Simulation summary

amorphous InGaZnO4 of low density (5.24 g/cm³), O atom (neighbours Zn at 1.82 Å (which has 3 O), Ga at 1.88 Å (4 O), Zn at 1.90 Å (4 O); 2.99 Å from the defect) at an O vacancy (charge 0; the missing O was bonded to 2 Ga and 1 Zn; nearest metals Ga at 1.6 Å, Ga at 1.7 Å, Zn at 2.6 Å, Ga at 3.3 Å and Zn at 3.5 Å), 1 eV broadening, energy scale calibrated to ZnO's measured peak by LAK with a full core hole on r2SCAN geometries (remark: not checked against measurements; a learned potential made the glass) => cross section at the 1st of 3 maxima in the O K-edge NEXAFS spectrum 0.90 Mb, oxygen K-edge photoabsorption cross section at peak 2 of 3 1.01 Mb, O K-edge NEXAFS cross section at the 3rd of 3 maxima 0.45 Mb
hydroxylated α-cristobalite SiO2(101) with 4.9 single silanols per nm², reaction O-Hf(MeCp)2(OMe)* + H2O → O-Hf(MeCp)(OH)(OMe)* + MeCpH (co-reactant's ligand exchange; following O-H* + Hf(MeCp)2Me(OMe) → O-Hf(MeCp)2(OMe)* + CH4; the grafted Hf is bonded to one O of the surface), slab model with a 1.63 nm² lateral cell by rev-vdW-DF2//r2SCAN+rVV10 (remark: r2SCAN+rVV10 missed its lab check on barriers; a higher saddle may lie on the way) => forward reaction barrier from the adsorbed state 1.13 eV, transition-state energy relative to the separated reactants 0.43 eV, reverse barrier from the adsorbed products 0.81 eV, overall energy barrier including desorption (largest rise from any state to a later one) 1.13 eV